Computed values

formula & method & remark & result \\
\hline
gas-phase GeH₄ activation by Rh(CH₂CHCH₂)(CO)₂ through oxidative addition to yield RhH(CH₂CHCH₂)(GeH₃)(CO)₂ & ωB97X-D3(BJ) & a species has a lower, rearranged form & Ge–H distance in the product (broken bond) 2.45 Å; MBO of the broken Ge–H bond in the product 0.08; distance between the newly bonded Rh and Ge atoms in the product 2.42 Å; Rh–Ge Mayer bond order in the product (new bond) 0.80; distance between the newly bonded Rh and H atoms in the product 1.58 Å; Rh–H Mayer bond order in the product (new bond) 0.80 \\
gas-phase GeH₄ activation by PtCl₂(CO)₂ through oxidative addition to yield PtH(GeH₃)Cl₂(CO)₂ & ωB97X-D3(BJ) & - & Ge–H distance in the product (broken bond) 2.81 Å; MBO of the broken Ge–H bond in the product 0.05; distance between the newly bonded Pt and Ge atoms in the product 2.44 Å; Pt–Ge Mayer bond order in the product (new bond) 0.70; distance between the newly bonded Pt and H atoms in the product 1.56 Å; Pt–H Mayer bond order in the product (new bond) 0.78 \\